When the reaction O-V(NEtMe)3* → O-V(NEtMe)(NMeCHMe)* + HNEtMe (hydrogen transfer between ligands; following O-H* + V(NEtMe)4 → O-V(NEtMe)3* + HNEtMe; the grafted V is bonded to one O of the surface) on α-cristobalite SiO2(101) with 4.9 single silanols per nm² (1.63 nm² cell) is calculated with transition-state theory on ωB97M-V//r²SCAN+rVV10 with a CCSD(T) cluster correction (remark: not checked against measurements), the log₁₀ of the first-order rate constant for barrier crossing at 100 °C, in s⁻¹ is -9.8, the log₁₀ of the first-order rate constant for barrier crossing at 200 °C, in s⁻¹ is -5.0, the log₁₀ of the first-order rate constant for barrier crossing at 300 °C, in s⁻¹ is -2.0 and the log₁₀ of the first-order rate constant for barrier crossing at 400 °C, in s⁻¹ is 0.2.
We ran transition-state theory on rev-vdW-DF2//r²SCAN+rVV10 on the reaction O-H* + O-AlMeCl* → (O)2AlCl* + CH4 (later ligand exchange; following O-H* + AlMe2Cl → O-AlMeCl* + CH4; the grafted Al is bonded to one O and two OH of the surface) on amorphous Ta$_2$O$_5$ surface with an OH density of 4.7 nm⁻² (surface cell area 1.27 nm²) (remark: r2SCAN+rVV10 missed its lab check on barriers; one patch of a glass that a learned potential made) and found that its log₁₀ of the first-order rate constant for barrier crossing at 100 °C, in s⁻¹ is 3.1, its log₁₀ of the first-order rate constant for barrier crossing at 200 °C, in s⁻¹ is 4.9, its log₁₀ of the first-order rate constant for barrier crossing at 300 °C, in s⁻¹ is 6.1 and its log₁₀ of the first-order rate constant for barrier crossing at 400 °C, in s⁻¹ is 7.0.
We ran transition-state theory on RPBE//r²SCAN+rVV10 on the reaction F* + H* → HF(g) (recombinative desorption) at facing atoms of two dimer rows (Ge-F and Ge-H) on otherwise clean Si(001)-(2×1) surface (surface cell area 2.36 nm²) (remark: r2SCAN+rVV10 missed its lab check on barriers; a state with two lone dangling bonds may have a lower, spin-polarized form) and found that its log₁₀ of the first-order rate constant for barrier crossing at 400 °C, in s⁻¹ is 2.8, its log₁₀ of the first-order rate constant for barrier crossing at 600 °C, in s⁻¹ is 5.3, its log₁₀ of the first-order rate constant for barrier crossing at 800 °C, in s⁻¹ is 6.9 and its log₁₀ of the first-order rate constant for barrier crossing at 1000 °C, in s⁻¹ is 7.9.
We ran transition-state theory on RPBE//r²SCAN+rVV10 on the reaction O-H* + O-Zr(NMe2)3* → (O)2Zr(NMe2)2* + HNMe2 (later ligand exchange; following O-H* + Zr(NMe2)4 → O-Zr(NMe2)3* + HNMe2; the grafted Zr is bonded to two O and one OH of the surface) on hydroxylated monoclinic HfO2(001), with 7.6 bridging OH per nm² (1.06 nm² cell) (remark: r2SCAN+rVV10 missed its lab check on barriers) and found that its base-10 logarithm of the rate constant in s⁻¹ for crossing the activation barrier at 100 °C is 7.7, its base-10 logarithm of the rate constant in s⁻¹ for crossing the activation barrier at 200 °C is 8.7, its base-10 logarithm of the rate constant in s⁻¹ for crossing the activation barrier at 300 °C is 9.3 and its base-10 logarithm of the rate constant in s⁻¹ for crossing the activation barrier at 400 °C is 9.8.